harmonic transition-state theory on rev-vdW-DF2 gives the reaction Ta(CO)* → Ta* + CO* on Al-terminated Al3Ta(110) (remark: this method missed its lab check on barriers) a log₁₀ of the forward rate constant kf (s⁻¹) at 200 °C of -3.4, a log₁₀ of the forward rate constant kf (s⁻¹) at 300 °C of -0.3, a log₁₀ of the forward rate constant kf (s⁻¹) at 400 °C of 1.9 and a lg(k_rev/s⁻¹) at 300 °C, site-normalised, unit coverages of 9.8.